Computed values

At the r²SCAN level, a F dopant on an O site in scandium zinc oxide Sc3ZnO (P63/m, hexagonal) (1/6 substitution) shows a substitution energy of 1.52 eV.

At the MACE-MPA-0 (machine-learned potential) level, the titanium tungsten cobalt germanide Ti2WCo3Ge3 (Amm2, orthorhombic) shows a bulk modulus of 207 GPa.